Simulation summary

At the PET-OMat-S (machine-learned potential) level, S₃Se₇Sn₃W₂ in P3m1, no. 156 (remark: doubtful: it includes the strain energy of another functional's geometry) shows an E_f of -0.2 eV atom⁻¹.